Fe$_4$ZnGa in C2/m by HISS => calculated electronic band gap 0.00 eV
CaHgSn in P63mc, (10-10) surface, 16.6 Å film by r2SCAN+SOC => calculated electronic band gap 0.00 eV
TiRuO$_3$ (001) in P2$_1$/m, thickness t = 13.4 Å by GGA-PBEsol => calculated electronic band gap 0.61 eV
Cd3Se2Te in Cc by HISS => calculated electronic band gap 1.79 eV